Compound, Space group, Theory, Volume magnetization μ_0M [T], Fermi-level spin polarization [%]
Cr2CoRh9, P4/mmm, r²SCAN, 0.044, 31